Calculated properties

FrNaH2 (P4/nmm), neutral H self-interstitial, 32-atom cell, from the pure elements; HSE06 (remark: doubtful: it includes the strain energy of another functional's geometry); formation energy: 2.32 eV